V_Ga–H complex near the a-Al2O3/a-InGaZnO4 interface, 2.2 Å into the a-InGaZnO4 from interface 1 by hybrid DFT (HSE06) (remark: one site in one model; an unsure charge correction; the passivant doesn't stay bonded at the defect; includes a wider rearrangement of the stack; its depth differs with its charge; not checked against measurements) → E_bind (> 0 if bound) relative to interstitial H 4.7 Å into amorphous InGaZnO4, EF at CBM (a-InGaZnO4) 0.51 eV